Computed values

r2SCAN meta-GGA gives the (010) facet of F8GeSr2 (#12) (2 F termination above Sr2GeF4, from the bulk band edges) a CBM depth below vacuum of 2.09 eV.